Formula; Functional; Hirshfeld charge of Ta in the first product [e]; C-H bond length in the second product (bond formed by the reaction) [Å]; Mayer bond order of the new C-H bond in the second product; Hirshfeld charge on C in the second product [e]
the gas-phase abstraction TaH3Cp2 + CH3 → TaH2Cp2 + CH4; ωB97X-D3(BJ); 0.26; 1.10; 1.00; -0.17